Simulation summary

Within DFT-r2SCAN, the (110) surface of orthorhombic CuNi$_3$O$_6$ (space group Cmmm) is found to have a surface energy of 1.18 J/m2.
Within r2SCAN+rVV10, the (332) surface of cubic Sm$_3$Au$_3$Bi$_4$ (space group I$\bar{4}$3d) is found to have a surface energy of 1.06 J/m2.
The (10$\bar{1}$0) surface of hexagonal Ru$_3$Os (space group P6$_3$/mmc) was studied in DFT-r2SCAN, where its surface energy equals 3.24 J/m2.
The (001) surface of tetragonal Pd$_5$Ag$_2$Sn (space group I4/mmm) was studied in DFT-r2SCAN, where its surface energy equals 1.45 J/m2.
The (102) surface of Na3La2(BO3)3 (space group Amm2) was studied in DFT-r2SCAN, where its surface energy equals 0.75 J/m2.
The (101) surface of Ga2GeO5 (space group P-1) was studied in DFT-r2SCAN, where its surface energy equals 1.10 J/m2.
The (110) surface of cubic LaAg$_2$Cd (space group Fm$\bar{3}$m) was studied in DFT-r2SCAN, where its surface energy equals 0.75 J/m2.
The (017) surface of orthorhombic HfNb$_2$B$_4$ (space group Immm) was studied in DFT-r2SCAN, where its surface energy equals 3.37 J/m2.